DFT results

Cd<sub>4</sub>Hg<sub>2</sub>S<sub>5</sub>Se (P3m1), neutral hydrogen in an interstitial position (H<sub>i</sub>), 36 atoms/cell; DFT (PBEsol); calculated HOMO-LUMO energy gap ΔE<sub>HL</sub>: 0.000 eV
hexagonal YInO<sub>3</sub> (P6<sub>3</sub>cm), copper at the indium position (CuIn), substitution level 1/6; r2SCAN meta-GGA; calculated HOMO-LUMO energy gap ΔE<sub>HL</sub>: 0.915 eV
HfSeTe, sheet; r²SCAN+D3(BJ); calculated HOMO-LUMO energy gap ΔE<sub>HL</sub>: 0.153 eV
Na<sub>6</sub>CoSe<sub>4</sub> (P6<sub>3</sub>mc), neutral selenium vacancy (VSe) (7-fold site), 44 atoms/cell; GAM; calculated HOMO-LUMO energy gap ΔE<sub>HL</sub>: 0.000 eV
NbVO5 (Pmn21), Hf substituting for Nb, 25% Hf; MS-B86bl; calculated HOMO-LUMO energy gap ΔE<sub>HL</sub>: 1.012 eV
K<sub>2</sub>YSbSe<sub>4</sub> (P2/m), phosphorus at the selenium position (PSe) (next to 1 Sb and 2 Y), substitution level 1/16; HSE06 hybrid DFT; calculated HOMO-LUMO energy gap ΔE<sub>HL</sub>: 0.000 eV
MgMnVP<sub>2</sub>O<sub>8</sub>F<sub>2</sub> (P-1); HSE06 hybrid DFT; calculated HOMO-LUMO energy gap ΔE<sub>HL</sub>: 0.608 eV; maximum local spin moment: 3.660 μB
ordered Ge<sub>0.75</sub>Si<sub>0.25</sub> (R3m), indium at the germanium position (InGe) (site 1 of 6), substitution level 1/24; HSE06 hybrid DFT; calculated HOMO-LUMO energy gap ΔE<sub>HL</sub>: 0.000 eV
Nb<sub>2</sub>CuAl<sub>3</sub> (R-3m), lead at the aluminum position (PbAl), substitution level 1/12; HSE06 hybrid DFT; calculated HOMO-LUMO energy gap ΔE<sub>HL</sub>: 0.000 eV
Cu<sub>2</sub>ZnSiS<sub>4</sub> (Pmn2<sub>1</sub>), iodine at the sulfur position (IS) (site 1 of 3), 6.25% I doping; DD-r²SCANH; calculated HOMO-LUMO energy gap ΔE<sub>HL</sub>: 1.268 eV; total spin magnetic moment of the cell: 1 μB; maximum local spin moment: 0.272 μB
In<sub>2</sub>Ga<sub>2</sub>PSb<sub>3</sub> (Pmm2), tin at the antimony position (SnSb) (site 3 of 3), substitution level 1/12; DFT (PBEsol); calculated HOMO-LUMO energy gap ΔE<sub>HL</sub>: 0.000 eV
AsP, Ge substituting for As in a sheet, 12.5% Ge; HSE06 hybrid DFT; calculated HOMO-LUMO energy gap ΔE<sub>HL</sub>: 1.189 eV; total spin magnetic moment of the cell: 1 μB; maximum local spin moment: 0.214 μB